Simulation summary

[ωB97M-V//r2SCAN+rVV10 with a CCSD(T) cluster correction] α-cristobalite SiO2(101) with 4.9 single silanols per nm², reaction O-SiH2(NEt2)* + H2O + H2O → O-SiH2(OH)* + HNEt2 + H2O (co-reactant's ligand exchange; following O-H* + SiH2(NEt2)2 → O-SiH2(NEt2)* + HNEt2; the grafted Si is bonded to one O of the surface), 1.63 nm² cell (remark: r2SCAN+rVV10 missed its lab check on barriers; a higher saddle may lie on the way): activation barrier relative to the adsorbed state = 1.16 eV, apparent barrier referenced to separated reactants = 0.14 eV, reverse barrier height with respect to an intermediate = 1.24 eV
[HSE06-D3(BJ)//r2SCAN+rVV10] 2×1-reconstructed Si(100) with both atoms of each dimer terminated by one H apiece, reaction Si-H* + MoOCl4 → Si-Cl* + MoHOCl3, A = 1.18 nm² per cell (remark: r2SCAN+rVV10 missed its lab check on barriers; an electron probably moves on adsorption; its electronic state is in doubt): activation energy from the adsorbed state = 0.75 eV
[r2SCAN+rVV10] bare TiN(100) slab, reaction ethanedithiol → C2H5S2* + H* (by S-H scission, on the surface's metal atoms; ethanedithiol = 1,2-ethanedithiol), A = 1.16 nm² per cell (remark: this method missed its lab check on barriers; a structure isn't fully relaxed; its electronic state is in doubt): activation energy from the adsorbed state = 0.56 eV
[r2SCAN+rVV10] amorphous HfO2 with 6.7 OH per nm², reaction O-H* + WF6 → O-WF5* + HF, 1.19 nm² cell (remark: this method missed its lab check on barriers; a higher saddle may lie on the way; a lower path may exist; includes a rearrangement of the surface; one patch of a glass that a learned potential made): activation energy from the adsorbed state = 1.21 eV
[rev-vdW-DF2//r2SCAN+rVV10] Si(001)-(2×1)-H surface, reaction GeH4(g) + H* → GeH3* + H2(g) (exchange with a surface group; the molecule's Ge atom gives one of its own H atoms to the leaving group, and takes the surface's) at a surface Ge atom next to Si, A = 2.36 nm² per surface cell (remark: not checked against measurements): activation barrier relative to the adsorbed state = 1.94 eV, apparent barrier referenced to separated reactants = 1.75 eV, barrier for the back reaction of the adsorbed products = 2.25 eV, energetic span δE, max(E_j − E_i) with state j after state i, desorption included = 1.94 eV
[RPBE//r2SCAN+rVV10] β-Si₃N₄(0001) surface with 6.0 NH₂ groups and 6.0 NH groups per nm², etch step (*N)2(*NH)Si(SH) + HF(g) → (*N)2SiF(SH) + *NH2 (HF breaking the Si-N back bond (to *NH)), simulation cell of 1.50 nm² (remark: r2SCAN+rVV10 missed its lab check on barriers): activation barrier relative to the adsorbed reactants = 2.29 eV, ΔE‡ measured from the separated reactants = 1.89 eV, activation barrier in the backward direction from an intermediate = 0.86 eV
[HSE06-D3(BJ)//r2SCAN+rVV10] α-AlF₃(01-12) with one extra AlF₃ formula unit, ligand transfer F* + SiBr4 → Br* + SiFBr3, which hands Br to the added Al atom (originally bonded to 5 F), surface area of 1.92 nm² per cell (remark: r2SCAN+rVV10 missed its lab check on barriers; a higher saddle may lie on the way; a lower path may exist; the barrier may be largely the molecule's release from another site): activation barrier relative to the adsorbed state = 1.41 eV, energy of the TS referenced to the separated reactants = 0.65 eV, E_TS − E_products(ads) = 1.12 eV, highest overall barrier between any state and a later state, with the desorption step counted = 1.41 eV
[RPBE//r2SCAN+rVV10] otherwise clean Si(001)-2×1 in which one C atom sits in the nearest like top site that has no bond to the site, reaction Cl* + H* → HCl(g) (recombinative desorption) at the two atoms of one dimer (Si-Cl and Si-H), A = 2.36 nm² per surface cell (remark: r2SCAN+rVV10 missed its lab check on barriers; no saddle was found): energy barrier = 2.37 eV